When Ba1 O4 Pb3 (space group P6̄2c, No. 190) is calculated with HSE06, the calculated band gap E_g is 2.91 eV.

We ran r²SCAN on chalcopyrite-type CuPN₂ and found that its electron effective mass m* is 0.41 mₑ.

When silver orthosilicate (space group P4₂/n, No. 86) is calculated with DD-RSH-CAM with spin-orbit coupling, the calculated band gap E_g is 2.50 eV.

We ran r²SCAN+rVV10 on Ag1 Ga15 Se40 (space group P1, No. 1) and found that its atomic volume is 25.6 Å³ per atom.

We ran r²SCAN+rVV10 on As4 Sr1 Th3 (space group Pmmm, No. 47) and found that its calculated band gap E_g is 0.00 eV.

We ran r²SCAN on the carbon interstitial (Cᵢ) in Bi6 O19 Sr4 (space group I23, No. 197) and found that its C binding energy (one added atom) is 3.24 eV, its relaxation volume Ω_rel of an interstitial carbon atom is 37.3 Å³ and its change in total magnetic moment of the cell on adding one C atom is 0.00 μB.

When a (1 1 6)-oriented surface of Mn2 Pd7 Sn3 (space group I4/mmm, No. 139) is calculated with r²SCAN, the WF is 4.55 eV.

We ran r²SCAN on ordered Zr₀.₇₅Ti₀.₂₅N (space group Pm3̄m, No. 221) and found that its maximum local moment m_max is 0.47 μB, its saturation magnetisation μ_0M_s is 0.00 T, its Fermi-level spin polarization magnitude is 0.00 % and its energy advantage of parallel spin alignment over the best alternative arrangement is -23 meV per magnetic atom.

We ran r²SCAN+U+rVV10 on Ca1 Ge2 Mn1 O6 (space group C2/c, No. 15) and found that its atomic volume is 12.2 Å³ per atom.

We ran HSE06 on Ba2 O6 Sr1 W1 (space group C2/m, No. 12) and found that its calculated smallest direct gap is 4.45 eV and its calculated E_g^SOC is 4.30 eV.

When a (1 0 1)-oriented surface of Ba1 Sb2 Sn1 (space group I4/mcm, No. 140) is calculated with learned potential, on a structure that it relaxed and DFT didn't, the ML-potential ΔE_ads(OH) on the ML-relaxed, not DFT-relaxed, structure is -0.33 eV.

We ran r²SCAN+rVV10 on Sr2BiFeSe5 (space group Pnma) and found that its E_f is -1.26 eV atom⁻¹.